According to LDA, Hg3Zn5S7Se (P3m1) has a volume of 21.4 Å³ per atom.
According to SevenNet-l3i5 (machine-learned potential), Rb3SbF6 (R3, no. 146) (biaxially strained by +2% in the (0001) plane) has a volume of 22.4 Å³ per atom.
At the SevenNet-0 (machine-learned potential) level, Ta4Pd (I4/m) (remark: doubtful: it relaxed to a cell whose proportions differ from the given one's by over 8%) shows a volume of 17.9 Å³ per atom.
According to PBEsol, Cd2HgS2Te (Cm, no. 8) (pressure: 3 GPa) has a volume of 26.4 Å³ per atom.